Relaxed structures from a DFT study of these cases:
- N on Si's site with added H near the interface of Si3N4 on Si(001)
- N on Si's site near the interface of Si3N4 on Si(001)

They can include metastable forms and reference structures, such as a clean host or a free molecule. Learned potentials proposed many of the starting structures, and made any amorphous part.

A periodic cell (H19N73Si162, charge +2), relaxed in r2SCAN:
254
Lattice="11.5491 0 0 0 11.5491 0 0.5542 0.4135 28.1478" pbc="T T T"
H 7.218 2.537 0.019
Si 6.565 8.936 0.034
N 6.874 3.505 0.079
N 11.411 5.006 0.112
N 6.565 10.625 0.131
H 0.088 5.984 0.255
N 4.049 3.912 0.479
N 4.16 0.211 0.575
Si 9.717 0.445 0.789
Si 9.92 4.538 0.975
Si 9.718 8.459 0.963
Si 2.487 3.436 1.146
Si 5.641 3.776 1.247
Si 2.552 11.501 1.229
Si 2.818 7.704 1.323
Si 5.646 11.395 1.412
Si 5.214 7.826 1.552
Si 9.956 2.345 2.219
Si 2.125 5.641 2.332
Si 9.758 6.377 2.369
Si 5.875 5.803 2.532
Si 9.626 10.195 2.481
Si 5.981 1.872 2.624
Si 2.158 9.616 2.567
Si 2.264 1.778 2.706
Si 5.71 9.669 2.943
Si 0.177 6.019 3.672
Si 0.194 2.121 3.778
Si 8.045 2.114 3.757
Si 7.874 6.039 3.783
Si 0.092 9.86 3.755
Si 3.943 5.76 3.903
Si 7.827 9.834 3.958
Si 4.111 1.875 4.098
Si 3.822 9.722 4.22
Si 0.171 4.082 5.09
Si 7.913 4.054 5.107
Si 0.161 7.887 5.101
Si 0.157 0.199 5.184
Si 7.913 0.211 5.293
Si 4.036 3.898 5.297
Si 3.936 7.704 5.334
Si 7.847 7.887 5.256
Si 3.946 11.607 5.568
Si 2.047 3.989 6.538
Si 9.815 4.019 6.488
Si 9.835 7.811 6.538
Si 6.008 4.02 6.552
Si 1.975 7.808 6.606
Si 5.921 7.834 6.606
Si 9.88 0.114 6.676
Si 5.992 0.164 6.701
Si 1.912 0.135 6.772
Si 9.794 2.138 7.919
Si 2.064 5.888 7.925
Si 5.959 5.921 7.949
Si 9.79 5.902 7.904
Si 2.028 2.138 7.997
Si 5.962 2.141 7.971
Si 9.986 9.643 8.021
Si 5.955 9.746 7.982
Si 1.833 9.658 8.06
N 11.691 9.4 9.11
Si 3.998 2.171 9.29
Si 7.892 2.161 9.306
Si 11.664 2.318 9.335
Si 7.88 5.946 9.296
Si 4.001 5.96 9.269
Si 11.706 5.972 9.256
Si 7.943 9.714 9.347
Si 3.922 9.762 9.321
H 11.661 10.251 9.693
Si 11.712 7.954 10.478
Si 3.996 0.202 10.571
Si 7.861 0.19 10.567
Si 3.999 4.086 10.671
Si 7.869 4.073 10.703
Si 4.012 7.846 10.688
Si 7.848 7.811 10.732
Si 11.721 4.205 10.77
Si 11.677 0.702 10.966
Si 5.93 0.216 11.904
Si 2.139 0.264 12.009
Si 5.911 4.099 12.034
Si 2.066 7.925 12.006
Si 9.826 7.861 11.992
Si 9.72 11.641 11.977
Si 2.122 4.139 12.093
Si 9.788 4.118 12.071
Si 5.905 7.832 12.097
Si 9.87 2.108 13.248
Si 5.895 2.132 13.286
Si 2.053 9.883 13.321
Si 5.971 9.872 13.265
Si 2.175 2.189 13.39
Si 9.804 9.75 13.365
Si 5.877 5.925 13.55
Si 9.833 5.986 13.536
Si 2.11 6.015 13.551
Si 7.863 2.016 14.504
Si 11.757 2.037 14.611
Si 4.04 10.035 14.556
Si 7.855 9.737 14.669
Si 11.71 9.791 14.723
Si 4.07 2.22 14.805
Si 7.827 5.882 14.878
Si 11.763 5.954 14.966
Si 4.014 5.973 15.084
Si 7.87 11.727 15.904
Si 7.903 3.766 16.036
Si 4.12 8.245 15.968
Si 11.644 11.737 16.028
Si 4.016 0.291 16.113
Si 11.73 3.821 16.091
Si 7.777 7.874 16.143
Si 11.84 7.991 16.249
Si 4.004 3.844 16.567
H 9.608 9.799 17.114
Si 9.686 0.691 17.288
Si 9.813 3.17 17.277
Si 9.742 8.314 17.312
Si 2.365 8.691 17.401
Si 6.038 11.716 17.372
Si 2.001 11.798 17.402
Si 5.912 8.542 17.459
Si 6.195 3.235 17.631
Si 1.821 3.323 17.733
N 6.097 10.149 18.156
N 2.113 10.257 18.252
N 6.294 1.567 18.429
N 1.639 1.653 18.469
N 2.776 7.438 18.538
N 5.655 7.389 18.727
H 6.402 6.708 18.829
N 9.821 4.008 18.859
N 6.671 4.343 18.927
N 1.35 4.534 18.932
H 11.594 7.185 18.892
H 6.806 10.112 18.901
N 4.032 5.101 19.422
Si 4.186 6.837 19.406
N 11.137 9.893 19.43
Si 9.933 11.157 19.41
Si 1.362 7.334 19.541
Si 9.827 8.718 19.622
Si 8.244 4.072 19.666
Si 11.346 4.255 19.758
Si 1.25 10.154 19.795
Si 0.797 1.374 20.05
N 8.756 10.081 20.127
N 10.682 0.883 20.206
Si 6.433 1.688 20.209
Si 5.385 4.305 20.18
Si 2.487 4.894 20.264
H 10.06 1.659 20.407
N 1.644 8.736 20.544
N 7.844 2.619 20.596
N 5.121 2.705 20.684
N 0.524 2.933 20.652
N 1.759 6.334 20.813
N 1.602 11.541 20.802
H 4.015 10.261 20.865
N 9.303 7.758 20.982
N 8.409 5.046 21.081
H 6.129 8.645 21.053
N 4.169 7.173 21.179
N 10.965 5.068 21.267
N 6.006 0.559 21.49
Si 2.592 7.729 21.529
H 6.537 5.793 21.602
Si 8.355 9.212 21.606
N 5.796 5.105 21.655
Si 9.609 6.149 21.685
N 6.63 9.215 21.733
N 3.109 4.374 21.808
N 3.999 10.395 21.878
Si 11.262 3.485 22.044
Si 8.315 3.583 21.988
Si 4.899 1.795 22.146
Si 4.301 5.703 22.215
Si 2.667 11.474 22.231
Si 5.711 10.569 22.287
N 3.185 1.576 22.352
N 9.798 2.767 22.371
H 11.602 8.766 22.503
Si 2.519 3.106 22.833
H 11.035 11.556 22.801
N 11.315 7.959 23.045
N 2.421 8.074 23.115
N 0.834 3.037 23.214
N 8.975 9.53 23.233
N 9.297 6.407 23.419
N 8.004 3.799 23.698
N 5.452 2.026 23.808
Si 9.827 8.072 23.832
N 2.109 10.835 23.804
N 10.901 11.513 23.81
N 8.233 0.934 23.854
Si 9.117 2.403 23.896
N 4.231 5.938 23.92
Si 1.115 7.42 23.932
N 6.061 10.816 23.998
N 1.37 5.779 24.093
H 4.445 7.914 24.24
Si 9.238 11.071 24.178
Si 2.678 9.242 24.317
Si 6.598 0.874 24.439
N 3.094 3.521 24.374
H 0.606 5.267 24.524
Si 8.396 5.314 24.479
N 4.311 8.814 24.692
Si 11.995 2.738 24.838
Si 2.836 5.194 24.75
Si 0.808 11.532 24.772
N 7.051 6.291 24.892
Si 5.504 5.628 25.024
N 10.287 2.504 25.067
Si 4.478 2.785 25.065
N 1.415 8.425 25.326
Si 5.565 9.762 25.282
N 1.3 1.478 25.533
N 10.106 8.383 25.557
N 5.253 4.123 25.796
N 11.952 4.076 25.906
N 8.819 10.826 25.858
N 9.106 4.862 26.02
N 11.896 10.704 26.146
N 6.584 0.995 26.187
N 3.933 1.721 26.314
Si 10.311 3.71 26.25
N 6.991 8.826 26.291
Si 11.672 9.025 26.259
Si 8.829 9.213 26.353
N 2.824 5.318 26.495
Si 6.776 7.06 26.451
N 4.761 10.566 26.525
N 5.2 6.502 26.581
Si 2.314 1.705 26.935
Si 5.043 0.623 26.996
H 4.034 10.029 26.979
Si 8.006 11.926 27.028
Si 4.455 5.042 27.077
Si 1.423 4.561 27.164
H 10.272 3.244 27.636
Si 8.578 5.062 27.687
N 7.786 6.563 27.709
Si 12.005 11.062 27.82
N 9.034 1.319 27.905
N 2.062 3.165 27.947
H 2.991 8.303 28.041
N 11.61 9.236 28.032
N 2.042 11.87 27.993
H 8.394 7.289 28.078
N 8.848 8.985 28.065

A periodic cell (H19N73Si162, charge +2), relaxed in r2SCAN:
254
Lattice="11.5491 0 0 0 11.5491 0 0.5542 0.4135 28.1478" pbc="T T T"
H 7.212 2.585 0.007
Si 6.571 8.967 0.029
N 6.88 3.556 0.065
N 11.423 5.043 0.106
N 6.575 10.655 0.131
H 0.105 6.021 0.241
N 4.058 3.966 0.475
N 4.172 0.242 0.579
Si 9.727 0.481 0.784
Si 9.93 4.586 0.971
Si 9.724 8.492 0.965
Si 2.499 3.479 1.138
Si 5.653 3.834 1.237
Si 2.563 11.538 1.232
Si 2.828 7.747 1.32
Si 5.661 11.432 1.412
Si 5.221 7.864 1.544
Si 9.968 2.398 2.203
Si 2.14 5.688 2.334
Si 9.773 6.423 2.374
Si 9.64 10.234 2.479
Si 6.001 1.937 2.587
Si 5.892 5.866 2.554
Si 2.175 9.658 2.572
Si 2.28 1.828 2.699
Si 5.726 9.696 2.94
Si 8.048 2.192 3.733
Si 0.197 6.084 3.673
Si 0.211 2.203 3.757
Si 7.902 6.119 3.814
Si 0.109 9.923 3.754
Si 3.948 5.837 3.917
Si 7.841 9.879 3.956
Si 4.15 1.963 4.057
Si 3.844 9.768 4.22
Si 7.925 4.12 5.112
Si 0.184 4.155 5.093
Si 0.21 7.951 5.107
Si 0.199 0.284 5.155
Si 7.896 0.284 5.238
Si 4.049 3.966 5.29
Si 7.908 7.973 5.316
Si 3.918 7.772 5.383
Si 4.018 0.147 5.493
Si 2.065 4.086 6.537
Si 9.824 4.128 6.496
Si 9.85 0.294 6.574
Si 6.016 4.052 6.553
Si 5.936 7.853 6.612
Si 9.939 7.941 6.607
Si 6.013 0.209 6.699
Si 2.022 0.268 6.671
Si 1.955 7.957 6.697
Si 9.81 2.236 7.911
Si 2.071 5.972 7.947
Si 9.799 5.997 7.946
Si 10.379 9.956 7.889
Si 2.041 2.217 7.96
Si 5.959 2.172 7.978
Si 5.952 5.94 7.96
Si 5.855 9.764 7.964
Si 1.819 9.934 8.078
H 9.064 9.727 8.855
N 0.223 10.214 8.981
Si 11.69 2.144 9.313
Si 3.991 2.164 9.29
Si 7.895 2.166 9.298
Si 7.867 5.943 9.31
Si 11.715 5.881 9.292
Si 4.001 5.953 9.294
Si 3.877 9.788 9.338
Si 7.584 9.741 9.577
Si 11.713 11.524 10.296
Si 4.005 0.194 10.595
Si 7.845 0.238 10.651
Si 3.99 4.063 10.685
Si 7.868 4.06 10.719
Si 3.976 7.833 10.701
Si 11.715 4.019 10.792
Si 7.801 7.743 10.808
Si 11.711 7.392 11.021
Si 9.857 11.55 11.822
Si 2.023 11.645 11.831
Si 5.905 0.224 11.957
Si 5.901 4.072 12.05
Si 2.114 4.031 12.114
Si 9.781 4.022 12.097
Si 9.727 7.73 12.171
Si 2.145 7.765 12.195
Si 5.847 7.805 12.151
Si 9.843 1.953 13.183
Si 2.097 2.003 13.289
Si 5.867 2.12 13.331
Si 9.797 9.736 13.35
Si 2.038 9.83 13.324
Si 5.954 9.858 13.292
Si 9.789 5.828 13.642
Si 5.849 5.876 13.588
Si 2.134 5.841 13.662
Si 7.876 1.958 14.48
Si 11.715 1.978 14.574
Si 4.018 10.002 14.573
Si 7.854 9.714 14.671
Si 11.693 9.748 14.724
Si 3.984 2.144 14.765
Si 7.78 5.81 14.943
Si 11.75 5.888 15.024
Si 4.02 5.885 15.164
Si 7.85 11.691 15.918
Si 7.885 3.682 16.046
Si 4.103 8.2 15.976
Si 11.63 11.699 16.024
Si 4 0.255 16.13
Si 11.717 3.74 16.09
Si 7.771 7.843 16.147
Si 11.828 7.954 16.262
Si 3.979 3.756 16.57
H 9.606 9.768 17.11
Si 9.676 0.65 17.291
Si 9.8 3.119 17.284
Si 9.732 8.284 17.32
Si 2.352 8.665 17.407
Si 6.027 11.675 17.386
Si 1.982 11.767 17.407
Si 5.901 8.509 17.46
Si 6.183 3.172 17.633
Si 1.806 3.28 17.739
N 6.072 10.109 18.171
N 2.099 10.229 18.26
N 6.29 1.521 18.446
N 1.619 1.618 18.48
N 2.763 7.414 18.544
N 5.649 7.349 18.72
H 6.381 6.647 18.796
N 9.812 3.976 18.857
N 6.658 4.306 18.915
N 1.34 4.507 18.927
H 11.582 7.162 18.903
H 6.785 10.072 18.911
N 4.021 5.077 19.415
Si 4.176 6.812 19.402
N 11.126 9.878 19.442
Si 9.922 11.142 19.418
Si 1.351 7.314 19.549
Si 9.814 8.706 19.626
Si 8.233 4.051 19.662
Si 11.336 4.233 19.754
Si 1.239 10.134 19.804
Si 0.782 1.353 20.061
N 8.74 10.068 20.127
N 10.666 0.863 20.226
Si 6.428 1.667 20.218
Si 5.375 4.281 20.169
Si 2.478 4.872 20.261
H 10.046 1.64 20.432
N 7.834 2.607 20.606
N 1.634 8.714 20.551
N 5.112 2.685 20.681
N 0.515 2.916 20.656
N 1.755 6.312 20.818
N 1.592 11.521 20.811
H 4.012 10.244 20.873
N 9.295 7.751 20.987
N 8.402 5.037 21.071
H 6.116 8.625 21.082
N 4.165 7.158 21.172
N 10.958 5.059 21.257
N 6.003 0.55 21.505
Si 2.588 7.711 21.533
N 5.793 5.088 21.64
H 6.534 5.775 21.579
Si 8.347 9.206 21.611
Si 9.602 6.141 21.677
N 6.623 9.205 21.749
N 3.109 4.36 21.806
N 3.996 10.388 21.885
Si 11.259 3.483 22.044
Si 8.307 3.581 21.988
Si 4.893 1.788 22.15
Si 4.303 5.69 22.204
Si 2.663 11.466 22.233
Si 5.707 10.563 22.297
N 3.179 1.569 22.359
N 9.794 2.77 22.376
H 11.607 8.777 22.503
Si 2.517 3.101 22.837
H 11.04 11.568 22.801
N 11.32 7.971 23.047
N 2.426 8.075 23.117
N 0.831 3.042 23.218
N 8.976 9.537 23.233
N 9.303 6.411 23.413
N 8.002 3.809 23.701
N 5.452 2.036 23.808
Si 9.831 8.081 23.83
N 2.109 10.837 23.809
N 10.905 11.526 23.811
N 8.233 0.943 23.853
Si 9.115 2.414 23.902
N 4.236 5.942 23.907
Si 1.115 7.427 23.933
N 6.06 10.825 24.004
N 1.371 5.785 24.085
H 4.452 7.927 24.246
Si 9.241 11.083 24.175
Si 2.68 9.245 24.318
Si 6.599 0.884 24.437
N 3.094 3.528 24.375
H 0.608 5.27 24.513
Si 8.399 5.327 24.473
Si 2.84 5.203 24.74
N 4.312 8.826 24.7
Si 11.993 2.749 24.842
Si 0.813 11.544 24.773
N 7.056 6.309 24.883
Si 5.509 5.645 25.013
N 10.285 2.517 25.074
Si 4.483 2.801 25.064
N 1.416 8.431 25.329
Si 5.565 9.777 25.29
N 1.304 1.491 25.536
N 10.11 8.398 25.557
N 5.255 4.143 25.792
N 11.954 4.09 25.907
N 8.828 10.846 25.858
N 9.116 4.89 26.013
N 11.906 10.717 26.147
N 6.59 1.013 26.185
N 3.94 1.739 26.316
Si 10.312 3.73 26.25
N 6.995 8.851 26.289
Si 11.677 9.038 26.261
Si 6.779 7.084 26.439
Si 8.836 9.233 26.352
N 2.828 5.343 26.483
N 4.767 10.583 26.536
N 5.203 6.529 26.564
Si 2.321 1.729 26.935
Si 8.016 0.401 27.025
Si 5.051 0.643 26.998
H 4.032 10.053 26.985
Si 4.458 5.073 27.066
Si 1.428 4.587 27.157
H 10.268 3.28 27.641
Si 8.592 5.104 27.678
N 7.791 6.598 27.698
Si 12.015 11.084 27.82
N 9.042 1.348 27.9
N 2.075 3.196 27.943
H 2.994 8.349 28.041
N 11.618 9.259 28.035
N 2.05 11.898 27.999
H 8.392 7.33 28.07
N 8.854 9.015 28.066

A periodic cell (H19N73Si162), relaxed in r2SCAN:
254
Lattice="11.5491 0 0 0 11.5491 0 0.5542 0.4135 28.1478" pbc="T T T"
N 6.881 3.535 0.038
Si 6.577 8.951 0.048
N 11.417 5.028 0.1
N 6.569 10.639 0.123
H 0.135 5.986 0.292
N 4.063 3.937 0.481
N 4.175 0.224 0.58
Si 9.729 0.457 0.806
Si 9.938 4.562 0.989
Si 9.733 8.47 0.977
Si 2.499 3.462 1.157
Si 5.67 3.805 1.234
Si 2.564 11.521 1.244
Si 2.838 7.73 1.341
Si 5.666 11.416 1.419
Si 5.235 7.837 1.559
Si 9.984 2.366 2.231
Si 2.145 5.671 2.359
Si 9.789 6.395 2.389
Si 5.911 5.821 2.542
Si 9.653 10.205 2.494
Si 6.024 1.913 2.596
Si 2.182 9.642 2.588
Si 2.283 1.806 2.715
Si 5.742 9.682 2.942
Si 0.202 6.07 3.72
Si 0.215 2.141 3.805
Si 8.072 2.141 3.762
Si 7.911 6.069 3.813
Si 0.117 9.887 3.785
Si 3.979 5.787 3.907
Si 7.853 9.846 3.972
Si 4.165 1.939 4.059
Si 3.863 9.743 4.227
Si 0.191 4.112 5.112
Si 7.937 4.076 5.127
Si 0.21 0.219 5.223
Si 0.21 7.94 5.174
Si 7.956 0.233 5.289
Si 4.048 3.934 5.309
Si 3.954 7.718 5.339
Si 7.91 7.918 5.304
Si 4.031 0.131 5.491
Si 9.835 4.051 6.515
Si 2.059 4.045 6.573
Si 6.021 4.034 6.567
Si 5.947 7.843 6.599
Si 9.89 7.892 6.643
Si 9.897 0.133 6.695
Si 2.059 0.172 6.705
Si 6.034 0.19 6.686
Si 2.043 7.937 6.667
Si 9.808 2.15 7.92
Si 9.797 5.934 7.937
Si 2.045 5.97 7.937
Si 2.036 2.143 7.964
Si 5.971 2.148 7.982
Si 5.955 5.937 7.96
Si 5.949 9.76 7.957
Si 1.945 9.821 8.088
Si 9.909 9.749 8.167
Si 7.899 2.145 9.319
Si 11.681 2.054 9.326
Si 3.993 2.151 9.289
Si 3.987 5.966 9.279
Si 7.869 5.95 9.315
Si 11.696 5.993 9.309
Si 7.831 9.738 9.34
Si 3.98 9.784 9.251
N 10.914 9.704 9.873
H 10.07 9.716 10.473
Si 11.633 11.466 10.492
Si 4 0.166 10.567
Si 7.856 0.182 10.613
Si 11.608 7.991 10.631
Si 3.98 4.072 10.663
Si 7.861 4.065 10.711
Si 11.7 4.054 10.715
Si 7.818 7.818 10.748
Si 3.983 7.876 10.663
Si 5.91 0.222 11.92
Si 2.034 11.665 11.852
Si 5.889 4.084 12.033
Si 2.041 7.903 12.02
Si 9.782 11.683 11.962
Si 2.083 4.071 12.067
Si 9.785 4.073 12.072
Si 5.861 7.829 12.096
Si 9.751 7.778 12.112
Si 2.079 2.055 13.267
Si 5.852 2.125 13.301
Si 9.794 2.069 13.256
Si 2.047 9.855 13.323
Si 5.949 9.869 13.272
Si 9.758 9.763 13.357
Si 5.846 5.913 13.545
Si 2.073 5.96 13.523
Si 9.778 5.908 13.586
Si 7.829 2.014 14.512
Si 11.71 2.013 14.58
Si 4.02 10.019 14.563
Si 3.968 2.166 14.739
Si 7.83 9.736 14.679
Si 11.679 9.775 14.706
Si 7.776 5.845 14.907
Si 11.74 5.927 14.969
Si 3.971 5.939 15.064
Si 7.832 11.721 15.917
Si 4.093 8.216 15.96
Si 11.622 11.72 16.014
Si 3.989 0.28 16.111
Si 7.858 3.738 16.061
Si 11.713 3.788 16.078
Si 7.751 7.862 16.143
Si 11.82 7.975 16.239
Si 3.959 3.796 16.523
H 9.594 9.784 17.126
Si 9.667 0.678 17.28
Si 9.79 3.155 17.268
Si 9.722 8.296 17.306
Si 2.341 8.676 17.393
Si 6.008 11.704 17.376
Si 1.975 11.784 17.392
Si 5.884 8.526 17.452
Si 6.16 3.217 17.626
Si 1.799 3.31 17.721
N 6.048 10.132 18.165
N 2.098 10.245 18.254
N 6.264 1.551 18.445
N 1.618 1.64 18.472
N 2.758 7.433 18.547
N 5.643 7.377 18.732
H 6.371 6.67 18.793
N 9.806 3.996 18.86
N 6.646 4.331 18.931
N 1.336 4.526 18.932
H 11.574 7.182 18.908
H 6.775 10.094 18.89
N 4.016 5.096 19.43
Si 4.17 6.83 19.404
N 11.126 9.889 19.437
Si 9.922 11.155 19.4
Si 1.347 7.332 19.546
Si 9.816 8.713 19.612
Si 8.226 4.065 19.659
Si 11.332 4.245 19.752
Si 1.24 10.148 19.792
Si 0.783 1.366 20.045
N 8.744 10.077 20.123
N 10.67 0.87 20.219
Si 6.417 1.685 20.208
Si 5.37 4.301 20.18
Si 2.471 4.89 20.262
H 10.05 1.651 20.405
N 7.83 2.616 20.601
N 1.63 8.732 20.553
N 5.11 2.704 20.696
N 0.512 2.925 20.653
N 1.746 6.33 20.819
N 1.594 11.535 20.805
H 4.012 10.254 20.869
N 9.299 7.758 20.984
H 6.132 8.66 21.044
N 8.398 5.044 21.076
N 4.158 7.172 21.18
N 10.955 5.064 21.263
N 6 0.56 21.499
Si 2.582 7.724 21.531
H 6.525 5.793 21.594
Si 8.354 9.214 21.602
N 5.787 5.103 21.656
Si 9.6 6.147 21.677
N 6.628 9.215 21.74
N 3.098 4.375 21.812
N 3.996 10.395 21.881
Si 11.258 3.485 22.041
Si 8.309 3.583 21.985
Si 4.895 1.795 22.154
Si 4.293 5.704 22.212
Si 2.661 11.473 22.228
Si 5.709 10.572 22.292
N 3.18 1.575 22.361
N 9.793 2.769 22.371
H 11.607 8.764 22.493
Si 2.516 3.107 22.837
H 11.041 11.561 22.803
N 11.32 7.968 23.051
N 2.424 8.076 23.118
N 0.831 3.042 23.216
N 8.977 9.537 23.23
N 9.298 6.414 23.413
N 8.005 3.806 23.699
N 5.453 2.031 23.813
Si 9.83 8.081 23.831
N 2.109 10.837 23.806
N 10.906 11.52 23.813
N 8.235 0.941 23.855
Si 9.118 2.412 23.898
N 4.232 5.943 23.918
Si 1.117 7.428 23.938
N 6.063 10.822 24.001
N 1.37 5.786 24.099
H 4.451 7.922 24.241
Si 9.242 11.078 24.179
Si 2.682 9.247 24.319
Si 6.601 0.88 24.443
N 3.094 3.526 24.376
H 0.609 5.273 24.535
Si 8.402 5.323 24.476
N 4.316 8.822 24.693
Si 11.999 2.743 24.842
Si 2.84 5.2 24.752
Si 0.813 11.539 24.777
N 7.054 6.298 24.886
Si 5.507 5.637 25.022
N 10.29 2.514 25.066
Si 4.48 2.792 25.07
N 1.419 8.433 25.33
Si 5.572 9.769 25.289
N 1.308 1.485 25.535
N 10.111 8.394 25.555
N 5.253 4.134 25.794
N 11.96 4.079 25.911
N 8.824 10.835 25.855
N 9.126 4.883 26.009
N 6.593 1.008 26.188
N 11.904 10.713 26.151
N 3.941 1.728 26.316
Si 10.317 3.721 26.25
N 6.998 8.838 26.285
Si 11.678 9.035 26.267
Si 6.784 7.074 26.446
Si 8.834 9.223 26.358
N 2.831 5.332 26.493
N 4.764 10.578 26.524
N 5.208 6.515 26.574
Si 2.323 1.715 26.944
Si 5.055 0.632 27.005
H 4.054 10.036 26.999
Si 8.019 11.937 27.032
Si 4.462 5.057 27.081
Si 1.432 4.572 27.168
H 10.262 3.253 27.633
Si 8.603 5.086 27.683
N 7.808 6.584 27.69
Si 12.015 11.075 27.831
N 9.053 1.324 27.903
N 2.079 3.18 27.945
N 11.62 9.245 28.033
N 2.055 11.882 27.999
H 7.775 2.981 28.135
H 8.398 7.315 28.078
H 3.014 8.326 28.056
N 8.86 9.003 28.069
